Calculated properties

Compound & Space group & Functional & ΔH$_f$ [eV/atom] & lab value \\
\hline
InGa2Al3As6 & Cm & DFT-PBEsol & -0.3 & - \\
GaAlS3 & Cm & SevenNet-0+D3(BJ) (machine-learned potential) & -0.9 & - \\
Ni$_6$S$_2$Sb & I4mm, no. 107 & DFT-PBE & -0.2 & - \\
GaN$_3$ScY & P3m1, no. 156 & PET-MAD-S 1.6 (machine-learned potential) & -1.4 & - \\
CdPtAs2 & R3m & PET-MAD-S 1.6 (machine-learned potential) & 0.0 & - \\
alpha-Mg3Bi2 & P-3m1 & PET-OMat-S (machine-learned potential) & -0.2 & formation enthalpy -36.5 kcal/mol \\
N$_6$Ta$_5$W & P-31m, no. 162 & SevenNet-l3i5 (machine-learned potential) & -0.8 & - \\
ordered In$_{0.5}$Ga$_{0.5}$Se & R3m, no. 160 & PBE+D3(BJ) & -0.5 & - \\